crystal; system; functional; remark; result
isolated slab with 8 metal-atom layers built from bulk P42/nmc ZrO2 in the (100) orientation; orientation given for a 3.6 × 3.6 × 5.2 Å bulk cell, each surface carrying 1 adsorbed HF per 37 Å²; r2SCAN+rVV10; "the same calculation in HSE06 missed its lab check; sensitive to the arrangement of H; the k-mesh can miss a band edge"; ionization energy from the bulk VBM averaged over both surfaces 7.69 eV
a free-standing (111) film of 5 cation layers cut from polar orthorhombic (Pca21) Hf0.5Zr0.5O2; polar axis c, Hf and Zr in alternate planes, with 2 × (O replaced by 2 F) on each face per 45 Å² cell; r2SCAN+rVV10; "the same calculation in HSE06 missed its lab check; the k-mesh can miss a band edge"; "IE from the bulk valence band edge (P⁺ face) 6.58 eV; ionization energy from the bulk VBM at the negative polar surface 9.74 eV"
isolated slab with 5 metal-atom layers built from bulk P21/c HfO2 in the (111) orientation; surface oxygen replaced by fluorine (2 F per O), 4 O exchanged per side per 49 Å²; r2SCAN+rVV10; "the same calculation in HSE06 missed its lab check; the k-mesh can miss a band edge"; ionization energy from the bulk VBM averaged over both surfaces 9.96 eV